Compound, Space group, Case, Method, Remark, Result
NbMoCo8Al2, P3m1, "neutral Al vacancy (next to 3 Al, 12 Co and 1 Nb), 36-atom cell", PBEsol, doubtful, net spin magnetisation per cell 8.157 Bohr magnetons
tetragonal perovskite SrHfO₃, -, "Sb(Hf), 1 in 6", r2SCAN+rVV10, "doubtful: the moment doesn't fit the electron count, so bands are partly filled on this k-mesh", net spin magnetisation per cell 0.750 Bohr magnetons; highest spin magnetic moment among all atomic sites 0.170 Bohr magnetons
AlB₂As₃, P3m1, "Si(As) (next to 3 Al and 1 B), 1 in 27", HSE06, doubtful, net spin magnetisation per cell 0.000 Bohr magnetons; highest spin magnetic moment among all atomic sites 0.000 Bohr magnetons
Au₄FBr₃, Cmm2, "Pt(Au) (next to 2 Br), 1 in 16", r2SCAN+D3(BJ), "doubtful: the moment doesn't fit the electron count, so bands are partly filled on this k-mesh", net spin magnetisation per cell 0.778 Bohr magnetons; highest spin magnetic moment among all atomic sites 0.283 Bohr magnetons
SrLa₂RuO₆, R3̄, "neutral V(O), 30-atom cell", PBEsol, -, net spin magnetisation per cell 6 Bohr magnetons; highest spin magnetic moment among all atomic sites 1.254 Bohr magnetons
Rb₂NaAlH₆, Fm3̄m, "Ge(Al), 1 in 4", PBEsol, doubtful, net spin magnetisation per cell 0.481 Bohr magnetons; highest spin magnetic moment among all atomic sites 0.048 Bohr magnetons
BiTaO4, P-1, "C substituting for O (site 2 of 8), 6.25% C", PBEsol, -, net spin magnetisation per cell 2 Bohr magnetons
KNbO3, Amm2, "Zr substituting for Nb, 1 in 8", r²SCAN, "doubtful: the moment doesn't fit the electron count, so bands are partly filled on this k-mesh", net spin magnetisation per cell 0.555 Bohr magnetons; highest spin magnetic moment among all atomic sites 0.044 Bohr magnetons
LaAgSeTe, P2₁/c, "Co(Ag), 25% Co", PBEsol, -, net spin magnetisation per cell 2 Bohr magnetons; highest spin magnetic moment among all atomic sites 1.613 Bohr magnetons
AgIn₂PSe₂, I4̄m2, "Bi(Se), 1 in 10", AM05, -, net spin magnetisation per cell 0.926 Bohr magnetons; highest spin magnetic moment among all atomic sites 0.310 Bohr magnetons
tetragonal BaO₂, -, "B(O), 1 in 16", r2SCAN+rVV10, -, net spin magnetisation per cell 0.969 Bohr magnetons; highest spin magnetic moment among all atomic sites 0.079 Bohr magnetons
BeCN2, I-42d, "Sb substituting for Be, 1 in 12", PBEsol, -, net spin magnetisation per cell 1 Bohr magnetons; highest spin magnetic moment among all atomic sites 0.275 Bohr magnetons
SnN₂, Pa3̄, "neutral V(N), 24-atom cell", PBEsol, doubtful, net spin magnetisation per cell 0.116 Bohr magnetons; highest spin magnetic moment among all atomic sites 0.018 Bohr magnetons
keatite (SiO₂), P4₃2₁2, "Yb(Si) (site 1 of 2), 1 in 12", TASK, -, net spin magnetisation per cell 2 Bohr magnetons; highest spin magnetic moment among all atomic sites 1.007 Bohr magnetons
RaPo₃, P4/mbm, "As(Po) (6-fold site), 1 in 24", r²SCAN, "doubtful: the moment doesn't fit the electron count, so bands are partly filled on this k-mesh", net spin magnetisation per cell 0.763 Bohr magnetons; highest spin magnetic moment among all atomic sites 0.241 Bohr magnetons
Ni2SiO4, Fd-3m, "W substituting for Ni, 12.5% W", r²SCAN, -, net spin magnetisation per cell 16 Bohr magnetons
K₆InTe₄Cl, P6₃mc, "Bi(Te) (4-fold site), 1 in 16", GAM, -, net spin magnetisation per cell 1.001 Bohr magnetons; highest spin magnetic moment among all atomic sites 0.329 Bohr magnetons
chalcopyrite CuGaSe2, I-42d, "Ru substituting for Ga, 1 in 8", r²SCAN, -, net spin magnetisation per cell 1 Bohr magnetons; highest spin magnetic moment among all atomic sites 0.812 Bohr magnetons
Sr₂GeO₄, P2₁/c, "Rb(Sr) (8-fold site), 1 in 8", PBEsol, -, net spin magnetisation per cell 1 Bohr magnetons; highest spin magnetic moment among all atomic sites 0.396 Bohr magnetons
3R-CuAlO₂, -, "Fe(Cu), 14.3% Fe", BLYP, -, net spin magnetisation per cell 3 Bohr magnetons; highest spin magnetic moment among all atomic sites 2.908 Bohr magnetons
In₂GaTeSe₂, -, "neutral V(Ga) (next to 1 In, 2 Se and 1 Te) in a sheet, 36-atom cell", r²SCAN, "doubtful: the moment doesn't fit the electron count, so bands are partly filled on this k-mesh", net spin magnetisation per cell 0.500 Bohr magnetons; highest spin magnetic moment among all atomic sites 0.076 Bohr magnetons
ScSbO4, I41md, "Sn substituting for Sb, 1 in 4", r²SCAN, -, net spin magnetisation per cell 0.927 Bohr magnetons; highest spin magnetic moment among all atomic sites 0.188 Bohr magnetons
Sr₂FeAs₂O₆, C2/m, "neutral V(Sr), 33-atom cell", r²SCAN, -, net spin magnetisation per cell 14 Bohr magnetons; highest spin magnetic moment among all atomic sites 4.018 Bohr magnetons
3R beta-CuCNS, R3m, "W substituting for Cu, 1 in 8", r2SCAN+rVV10, -, net spin magnetisation per cell 1 Bohr magnetons; highest spin magnetic moment among all atomic sites 0.198 Bohr magnetons